HISS predicts that a neutral Li interstitial in ordered Ga1.5Al0.5NAs (Pm) (32-atom cell) has a near-Fermi-level density of states (DOS, window half-width ≈ 0.4 eV) of 0.086 states/eV per atom.
r2SCAN predicts that a neutral Cu antisite on the Ag site (12-fold site) in AgCu2 (C2/m) (36-atom cell) has a near-Fermi-level density of states (DOS, window half-width ≈ 0.4 eV) of 0.294 states/eV per atom.
optPBE-vdW gives a neutral vacancy on the Al sublattice (site 2 of 3) in Rh4PtAl5 (P4/mmm) (40-atom cell) a near-Fermi-level density of states (DOS, window half-width ≈ 0.4 eV) of 0.311 states/eV per atom.
vdW-DF2 predicts that a 2D sheet of Ge2SnF8 has a theoretical largest eigenvalue gap in the neighborhood of the Fermi level of 3.704 eV and a theoretical energy separation between the highest filled and lowest empty states of 3.704 eV.
SG4 predicts that Cu2HPS4 (P1) (remark: doubtful) has an orientationally averaged effective hole mass (harmonic average) of 1.060 mₑ.
PBEsol predicts that a neutral H interstitial in ordered In0.75Al0.25P (R-3m) (32-atom cell, from the pure elements) has a ΔEf of 0.29 eV.
PBEsol predicts that a (10-11)-oriented film of PtAg (about 9 Å thick ({20-21} on the underlying hexagonal axes), with Zn for the outermost Ag) has an electron work function of 4.89 eV.
rigid-ion Morse (force field) predicts that Sc2Zn2O5 (P-3m1) (remark: without LO-TO splitting) has a highest optical phonon frequency at Γ of 805 1/cm.